Relaxed structures from a DFT study of these cases, among others:
- the reaction OH(surface) + HF(g) → F(surface) + H2O(g) on hydroxylated β-Ga2O3(010), with 5.8 terminal OH and 5.8 bridging OH per nm², after replacing 0.7 OH per nm² by F
- the reaction OH(surface) + 1/2 F2(g) → F(surface) + 1/2 O2(g) + 1/2 H2(g) on hydroxylated β-Ga2O3(010), with 5.8 terminal OH and 5.8 bridging OH per nm², after replacing 0.7 OH per nm² by F
- the reaction OH(surface) + HF(g) → F(surface) + H2O(g) on hydroxylated β-Ga2O3(010), with 5.8 terminal OH and 5.8 bridging OH per nm², after replacing 2.9 OH per nm² by F
- the reaction OH(surface) + 1/2 F2(g) → F(surface) + 1/2 O2(g) + 1/2 H2(g) on hydroxylated β-Ga2O3(010), with 5.8 terminal OH and 5.8 bridging OH per nm², after replacing 2.9 OH per nm² by F
- the removal of one surface atom as GaF3(g) on hydroxylated β-Ga2O3(010), with 5.8 terminal OH and 5.8 bridging OH per nm², after replacing 2.9 OH per nm² by F
- the reaction OH(surface) + HF(g) → F(surface) + H2O(g) on hydroxylated β-Ga2O3(010), with 5.8 terminal OH and 5.8 bridging OH per nm², after replacing 5.8 OH per nm² by F
- the reaction OH(surface) + 1/2 F2(g) → F(surface) + 1/2 O2(g) + 1/2 H2(g) on hydroxylated β-Ga2O3(010), with 5.8 terminal OH and 5.8 bridging OH per nm², after replacing 5.8 OH per nm² by F
- the removal of one surface atom as GaF3(g) on hydroxylated β-Ga2O3(010), with 5.8 terminal OH and 5.8 bridging OH per nm², after replacing 5.8 OH per nm² by F

They can include metastable forms and reference structures, such as a clean host or a free molecule. Learned potentials proposed many of the starting structures, and made any amorphous part.

The surface at one coverage (FGa48H31O87), relaxed in r2SCAN+rVV10 with the first 64 atoms held:
167
Lattice="11.595 0 0 -2.9132 11.8541 0 0 0 31" pbc="T T F"
H 0.086 2.013 2
H 5.876 2.017 2.003
H 3.481 5.823 2.08
H 9.279 5.826 2.08
H 0.776 6.104 2.14
H 6.575 6.106 2.142
H 3.143 9.469 2.338
H 8.938 9.467 2.337
O 2.661 6.245 2.365
O 8.458 6.245 2.366
O -0.102 5.953 2.536
O 5.697 5.956 2.537
O 2.764 10.25 2.752
O 8.56 10.249 2.75
O -0.211 1.915 2.909
O 5.583 1.913 2.912
H -0.789 7.461 3.334
H 5.008 7.463 3.335
H 4.661 0.448 3.402
H 10.461 0.448 3.402
H -1.98 11.414 3.382
H 3.818 11.414 3.382
H 4.384 3.201 3.571
H 10.173 3.206 3.567
Ga 0.117 4.928 4.009
Ga 5.914 4.929 4.009
Ga 2.827 6.977 3.999
Ga 8.624 6.977 4
O 1.466 0.061 4.066
O 7.263 0.061 4.067
O -1.32 7.886 4.054
O 4.477 7.888 4.054
O 1.3 11.826 4.138
O 7.098 11.827 4.137
O 1.547 3.789 4.156
O 7.344 3.789 4.156
O 4.306 3.982 4.152
O 10.102 3.982 4.155
O 1.374 8.075 4.207
O 7.172 8.075 4.207
Ga 1.709 9.922 4.244
Ga 7.506 9.922 4.243
Ga 1.116 1.959 4.26
Ga 6.912 1.959 4.261
Ga 2.921 4.041 5.534
Ga 8.717 4.042 5.535
Ga 4.236 1.048 5.644
Ga 10.034 1.049 5.644
O 2.686 2.036 5.598
O 8.483 2.036 5.598
O 0.06 5.902 5.586
O 5.857 5.903 5.587
O 2.857 5.961 5.554
O 8.654 5.961 5.554
Ga -0.029 7.827 5.558
Ga 5.768 7.827 5.558
O 0.17 9.835 5.603
O 5.967 9.835 5.604
Ga -1.381 10.825 5.586
Ga 4.416 10.825 5.587
O 2.834 9.941 5.747
O 8.632 9.941 5.747
O 0.026 1.931 5.768
O 5.823 1.93 5.769
O 4.15 3.978 7.048
O 9.949 3.982 7.048
O -1.29 7.875 7.045
O 4.507 7.887 7.04
O 1.543 3.851 7.128
O 7.341 3.851 7.131
Ga -0.034 4.846 7.078
Ga 5.762 4.838 7.069
Ga 2.902 7.005 7.071
Ga 8.695 7.001 7.074
O 1.33 8.008 7.14
O 7.127 8.014 7.138
O 4.276 0.046 7.187
O 10.073 0.049 7.188
Ga 1.33 1.871 7.213
Ga 7.128 1.87 7.22
Ga 1.55 9.988 7.215
Ga 7.344 9.992 7.211
O -1.402 11.815 7.153
O 4.394 11.814 7.157
Ga 2.982 4.05 8.559
Ga 8.784 4.044 8.562
O 0.048 5.89 8.594
O 5.844 5.904 8.568
O 2.821 5.967 8.591
O 8.614 5.963 8.596
Ga -0.123 7.808 8.571
Ga 5.673 7.822 8.567
O 0.098 9.793 8.648
O 5.889 9.809 8.649
Ga 4.359 1.063 8.729
Ga 10.148 1.065 8.731
O 0.168 1.933 8.738
O 5.973 1.925 8.742
O 2.778 2.056 8.65
O 8.571 2.059 8.654
O 8.501 9.942 8.743
Ga -1.474 10.799 8.699
Ga 4.316 10.814 8.713
O 2.706 9.938 8.75
O 4.293 4 9.999
O 10.081 3.987 10.005
O -1.41 7.855 10.022
O 4.381 7.853 10.019
O 1.653 3.913 10.148
Ga 0.075 4.861 10.115
Ga 5.875 4.894 10.087
Ga 2.8 6.96 10.138
Ga 8.597 6.974 10.134
Ga 1.429 1.889 10.219
O 7.428 3.909 10.168
O 1.242 7.942 10.179
O 7.037 7.952 10.155
Ga 1.443 9.962 10.24
Ga 7.236 9.972 10.229
O -1.416 11.819 10.237
O 4.272 0.037 10.253
O 10.074 0.053 10.265
Ga 7.216 1.896 10.259
O 4.366 11.83 10.261
Ga 3.204 3.995 11.51
Ga 8.981 4.008 11.513
Ga -0.298 7.848 11.537
Ga 5.497 7.857 11.53
O 2.773 2.162 11.633
O 8.601 2.173 11.628
O 0.086 5.929 11.631
O 5.898 5.957 11.605
O 0.041 9.704 11.595
O 5.843 9.702 11.586
O 0.076 2.014 11.655
O 5.83 1.962 11.651
O 2.851 5.887 11.674
O 8.642 5.901 11.661
O 2.743 9.907 11.746
O 8.538 9.885 11.731
Ga 4.213 1.031 11.817
Ga 10.047 1.069 11.828
Ga -1.412 10.804 11.788
Ga 4.4 10.812 11.812
H 5.763 2.747 12.227
H 5.452 5.472 12.338
H -0.379 5.483 12.369
H 3.379 6.394 12.359
H 9.158 6.384 12.366
H 8 10.303 12.444
H 0.591 1.945 12.473
H 2.208 10.312 12.469
O 4.528 4.034 12.86
F 10.107 4.138 12.938
O -1.346 7.524 13.024
O 4.438 7.522 13.015
O 10.278 0.014 13.279
O 1.493 11.851 13.283
H 4.064 8.297 13.443
O 4.6 11.555 13.435
O -1.339 11.703 13.353
H -1.702 8.297 13.468
H 6.723 0.174 13.722
H 0.625 11.716 13.698
H 6.492 11.732 13.691
H -2.225 11.781 13.737
H 4.233 4.011 13.773

The surface at one coverage (F4Ga48H28O84), relaxed in r2SCAN+rVV10 with the first 64 atoms held:
164
Lattice="11.595 0 0 -2.9132 11.8541 0 0 0 31" pbc="T T F"
H 0.086 2.013 2
H 5.876 2.017 2.003
H 3.481 5.823 2.08
H 9.279 5.826 2.08
H 0.776 6.104 2.14
H 6.575 6.106 2.142
H 3.143 9.469 2.338
H 8.938 9.467 2.337
O 2.661 6.245 2.365
O 8.458 6.245 2.366
O -0.102 5.953 2.536
O 5.697 5.956 2.537
O 2.764 10.25 2.752
O 8.56 10.249 2.75
O -0.211 1.915 2.909
O 5.583 1.913 2.912
H -0.789 7.461 3.334
H 5.008 7.463 3.335
H 4.661 0.448 3.402
H 10.461 0.448 3.402
H -1.98 11.414 3.382
H 3.818 11.414 3.382
H 4.384 3.201 3.571
H 10.173 3.206 3.567
Ga 0.117 4.928 4.009
Ga 5.914 4.929 4.009
Ga 2.827 6.977 3.999
Ga 8.624 6.977 4
O 1.466 0.061 4.066
O 7.263 0.061 4.067
O -1.32 7.886 4.054
O 4.477 7.888 4.054
O 1.3 11.826 4.138
O 7.098 11.827 4.137
O 1.547 3.789 4.156
O 7.344 3.789 4.156
O 4.306 3.982 4.152
O 10.102 3.982 4.155
O 1.374 8.075 4.207
O 7.172 8.075 4.207
Ga 1.709 9.922 4.244
Ga 7.506 9.922 4.243
Ga 1.116 1.959 4.26
Ga 6.912 1.959 4.261
Ga 2.921 4.041 5.534
Ga 8.717 4.042 5.535
Ga 4.236 1.048 5.644
Ga 10.034 1.049 5.644
O 2.686 2.036 5.598
O 8.483 2.036 5.598
O 0.06 5.902 5.586
O 5.857 5.903 5.587
O 2.857 5.961 5.554
O 8.654 5.961 5.554
Ga -0.029 7.827 5.558
Ga 5.768 7.827 5.558
O 0.17 9.835 5.603
O 5.967 9.835 5.604
Ga -1.381 10.825 5.586
Ga 4.416 10.825 5.587
O 2.834 9.941 5.747
O 8.632 9.941 5.747
O 0.026 1.931 5.768
O 5.823 1.93 5.769
O -1.289 7.879 7.041
O 4.508 7.88 7.041
O 1.543 3.853 7.131
O 7.34 3.853 7.131
O 4.151 3.983 7.05
O 9.948 3.984 7.051
Ga -0.034 4.847 7.082
Ga 5.763 4.847 7.082
Ga 2.9 7.004 7.068
Ga 8.697 7.004 7.069
O 1.329 8.009 7.136
O 7.127 8.009 7.136
O 4.276 0.05 7.189
O 10.074 0.05 7.188
Ga 1.328 1.872 7.217
Ga 7.125 1.872 7.218
Ga 1.547 9.992 7.211
Ga 7.345 9.993 7.211
O -1.405 11.815 7.154
O 4.392 11.815 7.154
Ga 2.983 4.05 8.562
Ga 8.78 4.05 8.563
O 0.044 5.893 8.598
O 5.841 5.893 8.598
O 2.82 5.969 8.591
O 8.617 5.969 8.591
Ga -0.12 7.813 8.562
Ga 5.678 7.813 8.562
O 0.096 9.801 8.643
O 5.893 9.802 8.643
Ga 4.354 1.066 8.732
Ga 10.151 1.067 8.731
O 0.173 1.929 8.747
O 5.97 1.929 8.748
O 2.774 2.06 8.651
O 8.572 2.06 8.65
O 2.701 9.938 8.742
O 8.499 9.939 8.742
Ga -1.48 10.803 8.704
Ga 4.318 10.803 8.704
O 4.282 3.994 10.012
O 10.079 3.995 10.012
O -1.416 7.867 10.009
O 4.381 7.868 10.01
Ga 0.069 4.873 10.127
Ga 5.866 4.874 10.127
Ga 2.797 6.989 10.12
Ga 8.595 6.989 10.121
Ga 1.435 1.874 10.235
Ga 7.232 1.875 10.236
O 1.638 3.913 10.159
O 7.434 3.912 10.16
O 1.23 7.95 10.154
O 7.028 7.95 10.155
Ga 1.434 9.986 10.23
Ga 7.231 9.986 10.229
O -1.408 11.806 10.249
O 4.391 11.806 10.248
O 4.285 0.057 10.263
O 10.084 0.057 10.263
Ga 3.161 4.005 11.507
Ga 8.958 4.004 11.507
Ga -0.291 7.86 11.504
Ga 5.506 7.861 11.504
O 2.816 2.165 11.616
O 8.614 2.165 11.615
O 2.812 5.91 11.643
O 8.609 5.91 11.644
O 0.059 5.954 11.648
O 5.856 5.955 11.648
O 0.046 9.699 11.601
O 5.844 9.7 11.603
O 0.11 1.989 11.696
O 5.91 1.984 11.7
O 2.739 9.876 11.707
O 8.538 9.874 11.705
Ga 4.269 1.066 11.835
Ga 10.066 1.066 11.835
Ga -1.417 10.786 11.812
Ga 4.38 10.787 11.812
H -0.42 5.501 12.374
H 5.378 5.502 12.374
H 3.289 6.368 12.368
H 9.086 6.368 12.369
H 6.449 1.735 12.474
H 0.648 1.759 12.476
H 2.201 10.206 12.458
H 8 10.196 12.459
F 4.274 4.185 12.933
F 10.072 4.185 12.933
F -1.405 7.679 12.93
F 4.393 7.681 12.931
O 10.217 0.003 13.285
O -1.374 11.816 13.296
O 4.418 11.826 13.29
O 1.503 11.852 13.283
H 0.636 11.767 13.711
H 6.439 11.774 13.716
H -2.201 11.733 13.791
H 3.596 11.731 13.793

The surface at one coverage (F4Ga48H28O84), relaxed in r2SCAN+rVV10 with the first 64 atoms held:
164
Lattice="11.595 0 0 -2.9132 11.8541 0 0 0 31" pbc="T T F"
H 0.086 2.013 2
H 5.876 2.017 2.003
H 3.481 5.823 2.08
H 9.279 5.826 2.08
H 0.776 6.104 2.14
H 6.575 6.106 2.142
H 3.143 9.469 2.338
H 8.938 9.467 2.337
O 2.661 6.245 2.365
O 8.458 6.245 2.366
O -0.102 5.953 2.536
O 5.697 5.956 2.537
O 2.764 10.25 2.752
O 8.56 10.249 2.75
O -0.211 1.915 2.909
O 5.583 1.913 2.912
H -0.789 7.461 3.334
H 5.008 7.463 3.335
H 4.661 0.448 3.402
H 10.461 0.448 3.402
H -1.98 11.414 3.382
H 3.818 11.414 3.382
H 4.384 3.201 3.571
H 10.173 3.206 3.567
Ga 0.117 4.928 4.009
Ga 5.914 4.929 4.009
Ga 2.827 6.977 3.999
Ga 8.624 6.977 4
O 1.466 0.061 4.066
O 7.263 0.061 4.067
O -1.32 7.886 4.054
O 4.477 7.888 4.054
O 1.3 11.826 4.138
O 7.098 11.827 4.137
O 1.547 3.789 4.156
O 7.344 3.789 4.156
O 4.306 3.982 4.152
O 10.102 3.982 4.155
O 1.374 8.075 4.207
O 7.172 8.075 4.207
Ga 1.709 9.922 4.244
Ga 7.506 9.922 4.243
Ga 1.116 1.959 4.26
Ga 6.912 1.959 4.261
Ga 2.921 4.041 5.534
Ga 8.717 4.042 5.535
Ga 4.236 1.048 5.644
Ga 10.034 1.049 5.644
O 2.686 2.036 5.598
O 8.483 2.036 5.598
O 0.06 5.902 5.586
O 5.857 5.903 5.587
O 2.857 5.961 5.554
O 8.654 5.961 5.554
Ga -0.029 7.827 5.558
Ga 5.768 7.827 5.558
O 0.17 9.835 5.603
O 5.967 9.835 5.604
Ga -1.381 10.825 5.586
Ga 4.416 10.825 5.587
O 2.834 9.941 5.747
O 8.632 9.941 5.747
O 0.026 1.931 5.768
O 5.823 1.93 5.769
O -1.31 7.896 7.014
O 4.487 7.896 7.014
O 1.541 3.849 7.123
O 7.338 3.849 7.123
O 4.125 3.991 7.089
O 9.922 3.991 7.09
Ga -0.044 4.818 7.074
Ga 5.753 4.819 7.075
Ga 2.893 6.997 7.072
Ga 8.69 6.998 7.073
O 1.324 8.009 7.118
O 7.121 8.01 7.118
O 4.269 0.053 7.198
O 10.067 0.054 7.197
Ga 1.335 1.878 7.216
Ga 7.132 1.878 7.217
Ga 1.543 10.002 7.169
Ga 7.34 10.003 7.168
O -1.393 11.817 7.167
O 4.404 11.817 7.167
Ga -0.133 7.809 8.505
Ga 5.665 7.81 8.505
Ga 2.964 4.066 8.647
Ga 8.762 4.067 8.647
O 0.017 5.92 8.558
O 5.815 5.92 8.558
O 2.846 5.976 8.607
O 8.643 5.976 8.608
O 0.093 9.8 8.614
O 5.891 9.8 8.614
O 0.151 1.922 8.715
O 5.949 1.922 8.716
O 2.787 2.072 8.683
O 8.585 2.073 8.683
O 2.751 9.907 8.658
O 8.549 9.907 8.657
Ga -1.469 10.825 8.741
Ga 4.329 10.825 8.742
Ga 4.346 1.057 8.756
Ga 10.144 1.057 8.755
O -1.379 7.844 10
O 4.419 7.845 10
O 1.577 3.988 10.075
O 7.375 3.989 10.075
O 4.295 4.072 10.135
O 10.092 4.072 10.135
Ga 0.072 5.006 10.14
Ga 5.869 5.006 10.14
O 1.305 7.933 10.084
O 7.102 7.933 10.084
Ga 1.504 9.85 10.082
Ga 7.301 9.85 10.082
Ga 1.367 2.107 10.239
Ga 7.165 2.107 10.239
Ga 2.856 6.909 10.175
Ga 8.654 6.909 10.175
O 1.415 0.001 10.299
O 7.212 0.001 10.299
O 1.42 11.787 10.268
O 7.217 11.787 10.267
Ga -0.23 8.026 11.431
Ga 5.567 8.027 11.431
O 2.749 1.804 11.537
O 8.547 1.804 11.537
O 0.215 9.81 11.514
O 6.013 9.81 11.515
F 2.876 9.939 11.509
F 8.672 9.939 11.509
O -0.044 1.972 11.561
O 5.754 1.972 11.561
Ga 4.169 2.916 11.601
Ga 9.966 2.916 11.601
Ga 5.751 0.084 11.712
Ga 11.549 0.084 11.711
O 0.14 6.129 11.688
O 5.937 6.13 11.688
Ga -0.077 11.726 11.689
Ga 5.72 11.726 11.689
O 2.774 6.315 11.926
O 8.572 6.316 11.926
H 1.072 6.051 12.021
H 6.869 6.051 12.022
H 3.225 5.474 12.168
H 9.023 5.474 12.169
H 3.645 7.368 12.733
H 9.442 7.368 12.733
H 3.876 8.939 12.85
F 3.974 4.118 12.913
F 9.772 4.118 12.913
H -1.92 8.939 12.853
O -1.465 8.084 12.963
O 4.332 8.085 12.963
O -1.532 11.649 12.978
O 4.266 11.649 12.978
O 1.39 11.845 12.973
O 7.188 11.844 12.973
H 1.429 11.025 13.476
H 7.227 11.024 13.476
H 1.459 0.556 13.565
H 7.257 0.556 13.566

The surface at one coverage (F8Ga48H24O80), relaxed in r2SCAN+rVV10 with the first 64 atoms held:
160
Lattice="11.595 0 0 -2.9132 11.8541 0 0 0 31" pbc="T T F"
H 0.086 2.013 2
H 5.876 2.017 2.003
H 3.481 5.823 2.08
H 9.279 5.826 2.08
H 0.776 6.104 2.14
H 6.575 6.106 2.142
H 3.143 9.469 2.338
H 8.938 9.467 2.337
O 2.661 6.245 2.365
O 8.458 6.245 2.366
O -0.102 5.953 2.536
O 5.697 5.956 2.537
O 2.764 10.25 2.752
O 8.56 10.249 2.75
O -0.211 1.915 2.909
O 5.583 1.913 2.912
H -0.789 7.461 3.334
H 5.008 7.463 3.335
H 4.661 0.448 3.402
H 10.461 0.448 3.402
H -1.98 11.414 3.382
H 3.818 11.414 3.382
H 4.384 3.201 3.571
H 10.173 3.206 3.567
Ga 0.117 4.928 4.009
Ga 5.914 4.929 4.009
Ga 2.827 6.977 3.999
Ga 8.624 6.977 4
O 1.466 0.061 4.066
O 7.263 0.061 4.067
O -1.32 7.886 4.054
O 4.477 7.888 4.054
O 1.3 11.826 4.138
O 7.098 11.827 4.137
O 1.547 3.789 4.156
O 7.344 3.789 4.156
O 4.306 3.982 4.152
O 10.102 3.982 4.155
O 1.374 8.075 4.207
O 7.172 8.075 4.207
Ga 1.709 9.922 4.244
Ga 7.506 9.922 4.243
Ga 1.116 1.959 4.26
Ga 6.912 1.959 4.261
Ga 2.921 4.041 5.534
Ga 8.717 4.042 5.535
Ga 4.236 1.048 5.644
Ga 10.034 1.049 5.644
O 2.686 2.036 5.598
O 8.483 2.036 5.598
O 0.06 5.902 5.586
O 5.857 5.903 5.587
O 2.857 5.961 5.554
O 8.654 5.961 5.554
Ga -0.029 7.827 5.558
Ga 5.768 7.827 5.558
O 0.17 9.835 5.603
O 5.967 9.835 5.604
Ga -1.381 10.825 5.586
Ga 4.416 10.825 5.587
O 2.834 9.941 5.747
O 8.632 9.941 5.747
O 0.026 1.931 5.768
O 5.823 1.93 5.769
O -1.288 7.879 7.042
O 4.509 7.879 7.042
O 1.542 3.854 7.132
O 7.339 3.854 7.132
O 4.15 3.985 7.051
O 9.947 3.985 7.052
Ga -0.035 4.849 7.083
Ga 5.762 4.849 7.084
Ga 2.902 7.001 7.07
Ga 8.699 7.002 7.071
O 1.331 8.007 7.136
O 7.128 8.008 7.137
O -1.404 11.819 7.15
O 4.276 0.046 7.186
O 10.073 0.047 7.185
Ga 1.326 1.875 7.22
Ga 7.123 1.875 7.221
Ga 1.548 9.989 7.213
Ga 7.346 9.99 7.213
O 4.393 11.818 7.15
Ga 2.982 4.049 8.565
Ga 8.78 4.049 8.565
O 0.045 5.894 8.601
O 5.843 5.894 8.601
O 2.82 5.969 8.594
O 8.617 5.969 8.594
Ga -0.117 7.814 8.564
Ga 5.68 7.814 8.564
O 0.099 9.8 8.644
O 5.897 9.8 8.644
Ga 4.349 1.066 8.725
Ga 10.146 1.066 8.724
O 0.167 1.931 8.749
O 5.964 1.931 8.75
O 2.771 2.061 8.65
O 8.569 2.061 8.65
O 2.707 9.935 8.743
O 8.504 9.935 8.742
Ga -1.475 10.802 8.693
Ga 4.322 10.802 8.693
O 4.278 3.994 10.015
O 10.075 3.994 10.015
O -1.409 7.869 10.013
O 4.388 7.869 10.013
Ga 0.064 4.875 10.131
Ga 5.862 4.875 10.131
Ga 2.804 6.989 10.124
Ga 8.602 6.989 10.124
Ga 1.423 1.88 10.243
Ga 7.22 1.88 10.244
O 1.63 3.909 10.164
O 7.428 3.909 10.164
O 1.239 7.954 10.16
O 7.037 7.954 10.16
Ga 1.45 9.98 10.239
Ga 7.248 9.98 10.238
O -1.406 11.811 10.231
O 4.391 11.811 10.232
O 4.277 0.049 10.253
O 10.075 0.049 10.253
Ga 3.156 4.008 11.513
Ga 8.954 4.008 11.514
Ga -0.287 7.855 11.512
Ga 5.511 7.855 11.512
O 2.811 2.168 11.618
O 8.608 2.168 11.618
O 2.81 5.911 11.645
O 8.608 5.911 11.645
O 0.064 9.694 11.614
O 5.861 9.694 11.614
O 0.105 1.974 11.719
O 5.902 1.974 11.719
O 0.062 5.954 11.65
O 5.859 5.954 11.65
O 2.769 9.885 11.713
O 8.566 9.885 11.713
Ga 4.259 1.077 11.804
Ga 10.056 1.077 11.803
Ga -1.387 10.784 11.781
Ga 4.41 10.784 11.781
H -0.415 5.498 12.379
H 5.383 5.499 12.379
H 3.284 6.37 12.372
H 9.082 6.37 12.373
H 0.627 1.673 12.489
H 6.424 1.674 12.49
H 2.252 10.185 12.487
H 8.049 10.186 12.486
F 4.285 4.187 12.922
F 10.083 4.188 12.922
F -1.418 7.677 12.919
F 4.38 7.677 12.919
F 1.465 0.062 13.129
F 7.263 0.061 13.13
F 1.43 11.802 13.151
F 7.227 11.802 13.151

The surface at one coverage (F8Ga48H24O80), relaxed in r2SCAN+rVV10 with the first 64 atoms held:
160
Lattice="11.595 0 0 -2.9132 11.8541 0 0 0 31" pbc="T T F"
H 0.086 2.013 2
H 5.876 2.017 2.003
H 3.481 5.823 2.08
H 9.279 5.826 2.08
H 0.776 6.104 2.14
H 6.575 6.106 2.142
H 3.143 9.469 2.338
H 8.938 9.467 2.337
O 2.661 6.245 2.365
O 8.458 6.245 2.366
O -0.102 5.953 2.536
O 5.697 5.956 2.537
O 2.764 10.25 2.752
O 8.56 10.249 2.75
O -0.211 1.915 2.909
O 5.583 1.913 2.912
H -0.789 7.461 3.334
H 5.008 7.463 3.335
H 4.661 0.448 3.402
H 10.461 0.448 3.402
H -1.98 11.414 3.382
H 3.818 11.414 3.382
H 4.384 3.201 3.571
H 10.173 3.206 3.567
Ga 0.117 4.928 4.009
Ga 5.914 4.929 4.009
Ga 2.827 6.977 3.999
Ga 8.624 6.977 4
O 1.466 0.061 4.066
O 7.263 0.061 4.067
O -1.32 7.886 4.054
O 4.477 7.888 4.054
O 1.3 11.826 4.138
O 7.098 11.827 4.137
O 1.547 3.789 4.156
O 7.344 3.789 4.156
O 4.306 3.982 4.152
O 10.102 3.982 4.155
O 1.374 8.075 4.207
O 7.172 8.075 4.207
Ga 1.709 9.922 4.244
Ga 7.506 9.922 4.243
Ga 1.116 1.959 4.26
Ga 6.912 1.959 4.261
Ga 2.921 4.041 5.534
Ga 8.717 4.042 5.535
Ga 4.236 1.048 5.644
Ga 10.034 1.049 5.644
O 2.686 2.036 5.598
O 8.483 2.036 5.598
O 0.06 5.902 5.586
O 5.857 5.903 5.587
O 2.857 5.961 5.554
O 8.654 5.961 5.554
Ga -0.029 7.827 5.558
Ga 5.768 7.827 5.558
O 0.17 9.835 5.603
O 5.967 9.835 5.604
Ga -1.381 10.825 5.586
Ga 4.416 10.825 5.587
O 2.834 9.941 5.747
O 8.632 9.941 5.747
O 0.026 1.931 5.768
O 5.823 1.93 5.769
O -1.311 7.893 7.016
O 4.487 7.893 7.016
O 1.542 3.853 7.123
O 7.339 3.853 7.123
O 4.125 3.993 7.091
O 9.923 3.994 7.092
Ga -0.043 4.82 7.077
Ga 5.754 4.821 7.078
Ga 2.892 6.994 7.076
Ga 8.689 6.994 7.077
O 1.323 8.005 7.12
O 7.12 8.006 7.12
O 4.269 0.053 7.197
O 10.067 0.054 7.196
Ga 1.337 1.882 7.215
Ga 7.134 1.882 7.216
Ga 1.54 9.999 7.165
Ga 7.338 10 7.164
O -1.392 11.819 7.164
O 4.405 11.819 7.164
Ga -0.136 7.804 8.51
Ga 5.661 7.805 8.51
O 0.015 5.917 8.566
O 5.812 5.917 8.566
O 2.848 5.979 8.618
O 8.645 5.979 8.618
O 0.093 9.797 8.605
O 5.89 9.797 8.605
Ga 4.348 1.069 8.746
Ga 10.145 1.069 8.745
O 0.155 1.925 8.713
O 5.953 1.925 8.714
O 2.787 2.076 8.681
O 8.584 2.076 8.681
Ga 2.969 4.07 8.654
Ga 8.767 4.07 8.654
O 2.75 9.904 8.651
O 8.548 9.904 8.65
Ga -1.469 10.817 8.729
Ga 4.328 10.817 8.729
O -1.382 7.854 10.005
O 4.415 7.854 10.005
O 1.579 3.991 10.082
O 4.303 4.049 10.137
O 7.377 3.991 10.082
O 10.101 4.049 10.137
O 1.3 7.937 10.094
O 7.097 7.937 10.094
Ga 1.501 9.844 10.072
Ga 7.298 9.844 10.072
Ga 1.372 2.115 10.239
Ga 7.169 2.115 10.24
Ga 0.068 5.005 10.152
Ga 5.866 5.006 10.152
Ga 2.854 6.913 10.188
Ga 8.651 6.913 10.188
O 1.418 0.002 10.282
O 7.215 0.003 10.283
O 1.421 11.786 10.251
O 7.219 11.786 10.251
Ga -0.242 8.045 11.444
Ga 5.556 8.045 11.444
O 2.758 1.78 11.53
O 8.555 1.78 11.531
O 0.199 9.836 11.492
O 5.996 9.836 11.492
F 2.861 9.964 11.497
F 8.659 9.964 11.496
O -0.037 1.946 11.555
O 5.76 1.946 11.555
Ga 4.177 2.897 11.616
Ga 9.975 2.897 11.616
Ga 5.762 0.07 11.66
Ga 11.56 0.07 11.66
O 0.132 6.14 11.686
O 5.929 6.14 11.687
Ga -0.067 11.725 11.652
Ga 5.73 11.725 11.652
O 2.777 6.319 11.934
O 8.575 6.319 11.935
H 1.055 6.055 12.039
H 6.852 6.055 12.039
H 3.228 5.477 12.177
H 9.026 5.477 12.177
H 3.65 7.368 12.758
H 9.448 7.367 12.758
F 3.991 4.12 12.9
F 9.789 4.12 12.9
F -1.529 11.642 12.899
F 4.268 11.642 12.899
F 1.417 11.823 12.895
F 7.214 11.824 12.895
O -1.443 8.065 12.988
O 4.355 8.066 12.988
H -1.889 8.929 12.991
H 3.908 8.929 12.99
